T-phase (P42/nmc) HfO2 (112) film with 8 layers of metal ions and vacuum on both sides, Miller indices referred to a 3.6 × 3.6 × 5.2 Å cell, 3 H2O adsorbed per 36 Å² surface cell on each side
functional: r2SCAN+rVV10
remark: the same calculation in HSE06 missed its lab check; it may have no barrier to the lower form; some molecules are loosely bound and turn easily; sensitive to the arrangement of H; only metastable; the k-mesh can miss a band edge
ionization energy from the bulk VBM averaged over both surfaces: 6.28 eV

slab model of the monoclinic Hf0.5Zr0.5O2 (001) surface (P21/c, free-standing, 6 cation layers), ordering: alternating Hf/Zr planes, surface substitution: O → 2 F, substitutions per face per cell: 1, cell area: 27 Å²
functional: HSE06 on r2SCAN+rVV10 geometries
remark: this method missed its lab check; the k-mesh can miss a band edge
bulk-referenced IP of the surface with the higher vacuum energy: 8.47 eV
IP (bulk VBM, lower-vacuum-level side): 8.39 eV

a free-standing (-101) film of 8 cation layers cut from monoclinic (P21/c) ZrO2, with 3 NH3 taken up on each face per 35 Å² cell
functional: one-shot HSE06 on r2SCAN+rVV10 orbitals and geometries
remark: not checked against measurements; some molecules are loosely bound and turn easily; sensitive to the arrangement of H; the k-mesh can miss a band edge
E_vac − E_VBM at the surface with the higher E_vac: 5.44 eV
ionization energy of the surface with the lower vacuum level: 4.96 eV